{"compound": "FeCoNiAl", "space_group": "F-43m", "method": "r2SCAN", "electrons per atom (filled shells, Fe 3d)": 6.6, "band centre from the Fermi level (filled shells, Fe 3d) [eV]": -3.85, "electrons per atom (filled shells, Co 3d)": 7.8, "band centre from the Fermi level (filled shells, Co 3d) [eV]": -2.93, "electrons per atom (filled shells, Ni 3d)": 8.8, "band centre from the Fermi level (filled shells, Ni 3d) [eV]": -2.90}
{"compound": "tetragonal CuPd7Sb2", "space_group": "I4/mmm", "method": "r2SCAN", "mean interband ε2 from 800 to 2500 nm": 32}
{"compound": "monoclinic BiSr4I5", "space_group": "C2/m", "method": "r2SCAN+rVV10 shifted to the HSE06 gap", "refractive index at long wavelengths": 2.11, "electronic permittivity": 4.45, "refractive index at 589 nm": 2.32, "birefringence at long wavelengths": 0.043, "birefringence at 589 nm": 0.204, "onset of direct absorption at 1 per μm [eV]": 2.03}
{"compound": "monoclinic NpInI6", "space_group": "C2", "method": "r2SCAN+rVV10", "mean electron effective mass [electron masses]": 1.70}
{"compound": "Cs3YTh2S6", "space_group": "C2/m", "method": "r2SCAN+rVV10", "interband ε2 (0.5 eV)": 0.27, "interband ε2 (0.75 eV)": 6.2, "interband ε2 (1 eV)": 4.4, "interband ε2 (1.25 eV)": 2.4, "interband ε2 (1.5 eV)": 1.7, "interband ε2 (2 eV)": 1.9}
{"compound": "orthorhombic Ga2ZnSrGe", "space_group": "Imm2", "method": "r2SCAN", "reflectance (450 nm) [%]": 61, "reflectance (550 nm) [%]": 58, "reflectance (633 nm) [%]": 53, "reflectance (650 nm) [%]": 54}
{"compound": "monoclinic Mn6Ge5", "space_group": "C2/m", "method": "r2SCAN", "calculated band gap [eV]": 0.00}
{"compound": "tetragonal WAg2S4", "space_group": "P-42m", "method": "r2SCAN+rVV10", "volume [Å³ per atom]": 25.9}
{"compound": "tetragonal Bi2AuLa", "space_group": "P4/nmm", "method": "r2SCAN+rVV10", "interband ε2 (3 eV)": 14, "interband ε2 (5 eV)": 6.5}
{"compound": "RbAsBrF3", "space_group": "P-1", "method": "r2SCAN", "mean Bader basin volume (Rb) [Å³]": 27.0, "mean Bader basin volume (As) [Å³]": 15.7, "mean Bader basin volume (Br) [Å³]": 41.0, "mean Bader basin volume (F) [Å³]": 15.9}
{"compound": "HfZrRhZn", "space_group": "P4mm", "method": "r2SCAN", "quadrupole coupling size (Zr) [MHz]": 5.21, "highest NQR line (Zr) [MHz]": 1.56, "field gradient Vzz (Rh) [×10²¹ V/m²]": -5.81, "field gradient's asymmetry (Rh)": 0.00, "field gradient Vzz (Zn) [×10²¹ V/m²]": 1.37, "field gradient's asymmetry (Zn)": 0.00}
{"compound": "Y3CoGe2", "space_group": "Pnma", "method": "r2SCAN", "states at the Fermi level [per eV per atom]": 0.45}